Computed values

Formula & Symmetry & Functional & Formation energy [eV/atom] \\
\hline
Ti$_2$FeCo & Fm$\bar{3}$m & r2SCAN meta-GGA & -0.3 \\
Sr$_4$AuSb$_2$ & R$\bar{3}$m & r2SCAN+rVV10 & -1.0 \\
Mn$_2$TaSe$_4$ & P$\bar{1}$ & r2SCAN meta-GGA & -0.8 \\
AgAu$_2$In$_2$ & Pmmn & r2SCAN meta-GGA & -0.2 \\
Cs2Pb(SO4)2 & R-3m & r2SCAN meta-GGA & -1.8 \\
GdHS & P$\bar{6}$m2 & r2SCAN meta-GGA & -1.7 \\
(O2)PbF5 & P-1 & r2SCAN+rVV10 & -1.3 \\
Fr3Rb2Br5 & C2/m & r2SCAN+rVV10 & -1.9 \\
La3Co2Ga3 & C2/m & r2SCAN meta-GGA & -0.5 \\
In$_2$NpBr$_6$ & P2$_1$/c & r2SCAN+rVV10 & -1.3 \\
Sm$_3$Os$_4$Ge$_{13}$ & Pm$\bar{3}$n & r2SCAN meta-GGA & -0.3 \\
YPt2Sn & Cmcm & r2SCAN meta-GGA & -1.0 \\